We ran HSE06 with spin-orbit coupling where it matters, at 300 K on Ca2 Pb4 S7 Sr1 [C2/m, No. 12] (carriers: holes) and found that its density-of-states mass of the holes in HSE06 is 0.86 mₑ. When Ca3 Ge4 S7 [R3, No. 146] (carriers: holes) is calculated with HSE06 with spin-orbit coupling where it matters, at 300 K, the density-of-states mass of the holes in HSE06 is 1.39 mₑ. We ran HSE06 with spin-orbit coupling where it matters, at 300 K on In1 Mg2 P1 Se2 [Imm2, No. 44] and found that its density-of-states mass of the holes in HSE06 is 1.43 mₑ. When I2 Pb1 [Pnnm, No. 58] is calculated with HSE06 with spin-orbit coupling where it matters, at 300 K, the density-of-states mass of the holes in HSE06 is 1.33 mₑ.